compound; system; functional; remark; result
BPSG (Si28B6P4O75 model, Si:B:P = 14:3:2); reaction B-O + H2 → B-H + H-O of one molecule with one B-O bond, for cleavage of one 1.36 Å bond chosen for its low final-state energy, with attack on B bound to 3 O and the leaving O bridging 1 B and 1 Si at 149°; transition-state theory on r2SCAN+rVV10; "not checked against measurements; the glass is a bond-switching model; may be several orders of magnitude too high; no tunnelling or back reaction"; "decadic logarithm of the rate coefficient in s⁻¹ for a molecule in the site neighbouring the bond at 25 °C -26.1; log10 of the number of reactions per bond per second at 25 °C when equilibrated with the gas at 1 bar -29.5"
hydrogenated amorphous silicon carbonitride (SiCN:H) with 21% H (modelled as Si46N32C26H28); reaction Si-N + NH3 → Si-NH2 + H-N of one molecule with one Si-N bond, at one 1.84 Å bond picked for a low transition state, with the attacked Si bonded to 1 N and 3 C, and the leaving N to 3 Si at angles of 84° and 132° to the bond; transition-state theory on r2SCAN+rVV10; "not checked against measurements; the glass is a bond-switching model; this glass's gap and easiest reactions may be those of defects; rough, as the saddle's unstable mode wasn't resolved; no tunnelling or back reaction"; "decadic logarithm of the rate coefficient in s⁻¹ for a molecule in the site neighbouring the bond at 400 °C 10.6; log10 of the number of reactions per bond per second at 400 °C when equilibrated with the gas at 1 bar 4.0; decadic logarithm of the rate coefficient in s⁻¹ for a molecule in the site neighbouring the bond at 900 °C 11.5; log10 of the number of reactions per bond per second at 900 °C when equilibrated with the gas at 1 bar 4.2"